DFT results

Compound	Symmetry	Method	Density of states N(E) averaged over approximately E_F ± 0.2 eV [states/eV per atom]	⟨v_F⟩ [10⁵ m/s]
tetragonal WHfSi₂	#123	PBE	0.624	3.826